Simulation summary

- Si: silicon with 1 As and 1 B added, and 1 Si removed, in charge state −1, structure 78688b: PBEsol E_rel (start = 0) -0.60 eV